[HSE] β-gallium sesquioxide, lithium in an interstitial position adjacent to carbon at the oxygen position (Li_i–C_O), global-minimum configuration found for each charge state (remark: not checked against measurements): defect relaxation volume in charge state +1 at E_F = E_VBM = 10.6 Å3, trace of the relaxation volume tensor for q = +1, E_F at the CBM = 18.1 Å3, strain derivative of the defect formation energy, dE_f/dε, for biaxial tension in the (001) plane, q = +1, E_F at the VBM = -362 meV/%, formation energy strain slope, uniaxial tension ∥ [100], q = +1, E_F − E_VBM = 0 = -174 meV/%
[HSE] diamond cubic elemental silicon, zirconium in an interstitial position (Zr_i), global-minimum configuration found for each charge state (remark: the spin is unsure): defect relaxation volume in charge state +2 at E_F = E_VBM = 17.9 Å3, trace of the relaxation volume tensor for q = +2, E_F at the CBM = 12.2 Å3, strain derivative of the defect formation energy, dE_f/dε, for biaxial tension in the (001) plane, q = +2, E_F at the VBM = -137 meV/%, minimum ∂E_form/∂ε over orientations, uniaxial tension along [110] with lateral relaxation, charge state +2, Fermi level at E_v = -70 meV/%, maximum strain derivative of the defect formation energy over orientations, uniaxial tension along [110], charge state +2, Fermi level at the VBM = -59 meV/%
[r²SCAN] m-hafnium(IV) oxide, cobalt in an interstitial position (Co_i), global-minimum configuration found for each charge state (remark: not checked against measurements): defect relaxation volume in charge state +1 at E_F = E_VBM = 6.3 Å3, trace of the relaxation volume tensor for q = +1, E_F at the CBM = 7.2 Å3
[r²SCAN] cubic ruthenium monoaluminide (RuAl) in Pm-3m, cubic, nitrogen in an interstitial position (N_i): ΔV_rel, 216-site supercell = 7.3 Å3, separation between the defect atom and its nearest Al neighbour = 1.83 angstrom, Bader charge of the N defect atom = -1.76 e
[r²SCAN] tetragonal titanium trialuminide (Al3Ti) in I4/mmm, tetragonal, fluorine at the aluminum position (FAl), Al on 2b sites, Al3Ti prototype (D0_22): ΔV_rel, 256-site supercell = 0.7 Å3, separation between the defect atom and its nearest Ti neighbour = 2.10 angstrom, F defect-atom offset from the site center, Δr = 0.57 angstrom, Bader charge of the F defect atom = -0.85 e
[r²SCAN] w-aluminium nitride, tantalum at the aluminum position (TaAl), global-minimum configuration found for each charge state (remark: not checked against measurements): defect relaxation volume in charge state +1 at E_F = E_VBM = 6.5 Å3, trace of the relaxation volume tensor for q = +1, E_F at the CBM = 13.2 Å3, strain derivative of the defect formation energy, dE_f/dε, for biaxial tension in the (001) plane, q = +1, E_F at the VBM = -103 meV/%, minimum ∂E_form/∂ε over orientations, uniaxial tension along [100] with lateral relaxation, charge state +1, Fermi level at E_v = -57 meV/%, maximum strain derivative of the defect formation energy over orientations, uniaxial tension along [100], charge state +1, Fermi level at the VBM = -27 meV/%
[DD-r2SCAN] β-trisilicon tetranitride, nitrogen vacancy defect (VN), global-minimum configuration found for each charge state (remark: not checked against measurements): defect relaxation volume in charge state -1 at E_F = E_VBM = -2.8 Å3, trace of the relaxation volume tensor for q = -1, E_F at the CBM = -5.0 Å3, strain derivative of the defect formation energy, dE_f/dε, for biaxial tension in the (001) plane, q = -1, E_F at the VBM = 300 meV/%, minimum ∂E_form/∂ε over orientations, uniaxial tension along [100] with lateral relaxation, charge state -1, Fermi level at E_v = 20 meV/%, maximum strain derivative of the defect formation energy over orientations, uniaxial tension along [100], charge state -1, Fermi level at the VBM = 153 meV/%
[r²SCAN] MnP-type nickel monosilicide in Pnma, orthorhombic, nickel vacancy defect (VNi) (remark: not checked against measurements): V_rel = -4.2 Å3, slope of the defect formation energy versus biaxial strain in the (001) plane (tensile positive) = 67 meV/%, formation energy change per unit tensile strain under [100] uniaxial stress = 5 meV/%
[DD-r2SCAN] θ-aluminum(III) oxide in C2/m, monoclinic, aluminum vacancy defect (VAl), global-minimum configuration found for each charge state (remark: not checked against measurements): defect relaxation volume in charge state -2 at E_F = E_VBM = -1.8 Å3, trace of the relaxation volume tensor for q = -2, E_F at the CBM = -16.3 Å3
[HSE] 4H-carborundum, phosphorus at the silicon position adjacent to oxygen at the carbon position (PSi–OC), global-minimum configuration found for each charge state (remark: not checked against measurements): defect relaxation volume in charge state +1 at E_F = E_VBM = 0.5 Å3, trace of the relaxation volume tensor for q = +1, E_F at the CBM = 0.9 Å3, strain derivative of the defect formation energy, dE_f/dε, for biaxial tension in the (001) plane, q = +1, E_F at the VBM = -114 meV/%, minimum ∂E_form/∂ε over orientations, uniaxial tension along [100] with lateral relaxation, charge state +1, Fermi level at E_v = -101 meV/%, maximum strain derivative of the defect formation energy over orientations, uniaxial tension along [100], charge state +1, Fermi level at the VBM = 67 meV/%
[r²SCAN] zinc-blende Si0.5Ge0.5, carbon at the silicon position (CSi), ordered phase of the alloy, minimum-energy defect configuration at each q (remark: the same atoms are lower as another defect; not checked against measurements): relaxation volume of the defect with charge 0 = -22.1 Å3, biaxial strain coefficient of the formation energy, (001) plane, tensile strain positive, charge state q = 0 = 151 meV/%, slope of defect formation energy vs. axial tensile strain, uniaxial stress in the [110] direction, q = 0 = 73 meV/%
[r²SCAN] body-centered cubic wolfram, single vacancy (VW) (remark: the same calculation in PBEsol missed its lab check): V_rel = -5.8 Å3, slope of the defect formation energy versus biaxial strain in the (110) plane (tensile positive) = 137 meV/%, formation energy change per unit tensile strain under [100] uniaxial stress = 54 meV/%
[r²SCAN] Ru2Al3 in I4/mmm, F migration by the interstitial mechanism, at the highest saddle for diffusion within the (001) plane, F next to 2 Al (remark: rough, from a coarse k-mesh): V_rel = 13.5 Å3
[r²SCAN] monoclinic zirconium(IV) oxide, tantalum at the zirconium position (TaZr), global-minimum configuration found for each charge state (remark: not checked against measurements): relaxation volume of the defect with charge 0 = -2.4 Å3
[r²SCAN] cubic platinum (Pt) in Fm-3m, cubic, interstitial carbon (C_i) diffusion, at the top of the highest barrier on the 3D diffusion pathway, 4 Pt neighboring C (remark: run without spin, though r2SCAN would give the crystal moments; rough, from a coarse k-mesh): V_rel = 12.3 Å3
[DD-r2SCAN] cubic carbon (C) in Fd-3m, cubic, substitutional zinc atom (ZnC), global-minimum configuration found for each charge state (remark: the spin is unsure): relaxation volume of the defect with charge 0 = 10.0 Å3, lowest (most negative or least positive) strain derivative of the formation energy among defect orientations, (001) biaxial tension, q = 0 = -575 meV/%, maximum dE_f/dε over defect orientations for biaxial tensile strain in the (001) plane, charge state 0 = -495 meV/%, dE_f/dε for uniaxial stress ∥ [110] (ε > 0 in tension, q = 0, min. over orientations) = -347 meV/%, strain derivative of the defect formation energy for uniaxial stress along [110] (tensile strain positive), charge state 0, maximum over defect orientations = -222 meV/%